ZrAg6Al (P4/mmm) / MACE-MPA-0 (machine-learned potential) / elastic tensor component C11: 150.4 GPa / elastic tensor component C12: 26.66 GPa / elastic tensor component C13: 79.44 GPa / elastic tensor component C33: 120.7 GPa / elastic tensor component C44: 45.46 GPa
Ni2Au4Cu3Sn3 (P3m1) / PET-OMat-S (machine-learned potential) / elastic tensor component C11: 115.3 GPa / elastic tensor component C12: 108.3 GPa / elastic tensor component C13: 81.04 GPa / elastic tensor component C33: 69.52 GPa / elastic tensor component C44: 10.13 GPa
PbMoF6 (R-3m) / SevenNet-0 (machine-learned potential) / elastic tensor component C11: 42.80 GPa / elastic tensor component C12: 97.32 GPa / elastic tensor component C13: 38.53 GPa / elastic tensor component C33: 89.58 GPa / elastic tensor component C44: -11.18 GPa
In2PbMo2O8 (R-3m) / MACE-MPA-0 (machine-learned potential) / elastic tensor component C11: 21.34 GPa / elastic tensor component C12: 25.57 GPa / elastic tensor component C13: 15.59 GPa / elastic tensor component C33: 22.61 GPa / elastic tensor component C44: -70.67 GPa
BaInAlF6 (P312) / r2SCAN meta-GGA (remark: doubtful: the cell is unstable against strain in DFT) / elastic tensor component C11: 47.53 GPa / elastic tensor component C12: 84.45 GPa / elastic tensor component C13: 16.44 GPa / elastic tensor component C33: 19.84 GPa / elastic tensor component C44: 4.60 GPa
HfGaIr2 (Fm-3m) / r2SCAN meta-GGA (remark: doubtful: the cell is unstable against strain in DFT) / elastic tensor component C11: 54.09 GPa / elastic tensor component C12: 320.1 GPa / elastic tensor component C44: 73.70 GPa
Co4PtSi5 (P4/m) / SevenNet-l3i5 (machine-learned potential) / elastic tensor component C11: 233.7 GPa / elastic tensor component C12: 232.0 GPa / elastic tensor component C13: 160.3 GPa / elastic tensor component C33: 290.9 GPa / elastic tensor component C44: -81.81 GPa
PAuF6 (Fm-3m) / SevenNet-l3i5 (machine-learned potential) / elastic tensor component C11: 25.79 GPa / elastic tensor component C12: 32.48 GPa / elastic tensor component C44: 0.66 GPa